First-principles data

Compound & System & Theory & Remark & Core-level C 1s binding-energy shift relative to C bonded to 3 H and Si in gaseous SiMe3(OMe) [eV] \\
\hline
clean monoclinic ZrO$_{2}$(-111) slab & C atom (in C3H9Si; bonded to 3 H and Si; one of 3 alike) of reacted SiMe3(OMe) (split into C3H9Si (on O) and CH3O (on Zr)), adsorbed at an areal density of 0.75/nm² & HSE06 ΔSCF on r2SCAN+rVV10 geometries & not checked against measurements; other products may be lower & -0.22 \\